KBi2CuS4 in Cmc21, (130) surface, ending in Cu over K, from the bulk band edges | HSE | E_vac − E_CBM: 3.35 eV
stillwellite-type BaBPO₅, (213̄0) surface, O (out of BO₂) termination above BaPO₂ (out of Ba₂BP₂O₂), O, half a plane of O, BaP, BO (out of BO₂), O, 2 O (out of 3 O), O, BO₂, BaBPO₂ (out of Ba₂BP₂O₂), O, half a plane of O and BaP, from the bulk band edges | r²SCAN | E_vac − E_CBM: 0.80 eV
10H-SiC in P3m1, #156, (112̄0) surface, SiC termination above SiC, from the bulk band edges | HSE | E_vac − E_CBM: 3.56 eV [expt.: SiC (6H, P63mc): electron affinity = 3.7 eV (300 K)]
rhombohedral Eu₃As₂S₈ in R3̄c, #167, (011̄2) surface, 2 S termination above Eu, from the bulk band edges | r2SCAN+rVV10 | E_vac − E_CBM: 3.64 eV
triclinic Ba₂BiO₄ in P1, #1, (001) surface, O termination above O, 2 Ba and O, from the bulk band edges | r²SCAN | E_vac − E_CBM: 2.23 eV
monoclinic Ag₃PdF₇ in Cm, #8, (100) surface, 2 F termination above F, from the bulk band edges | HSE | E_vac − E_CBM: 6.14 eV
orthorhombic BaNb₂O₆ in C222₁, #20, (001) surface, Ba₂O₂ termination above 3 O, from the bulk band edges | HSE | E_vac − E_CBM: 1.39 eV
Ba3GaS4Br in Pnma, (011) surface, ending in Br over Ba, from the bulk band edges | HSE | E_vac − E_CBM: 0.89 eV